{"compound": "ordered In0.5Al0.5P0.5As0.5", "space_group": "P3m1", "system": "+1.5% [1-100] uniaxial strain", "method": "PET-OMAD-S+D3(BJ) (machine-learned potential)", "strain energy Es [meV/atom]": 1.355, "uniaxial stress (+ tensile, − compressive) [GPa]": 1.244}
{"compound": "MnFe2Si", "space_group": "Fm-3m", "system": "-1.5% biaxial strain in the (001) plane", "method": "MS-B86bl", "remark": "doubtful: the reference from which the result counts may be unsound", "strain energy Es [meV/atom]": -8.755}